Ti2O3 [R-3c], (0001) surface, 6.9 Å film by PET-OMat-S (machine-learned potential) -> surface energy σ 1.2 J/m²
(100)-oriented YNi2Si2 surface [I4/mmm, no. 139], 7.9 Å slab by MACE-MPA-0 (machine-learned potential) -> surface energy σ 1.7 J/m²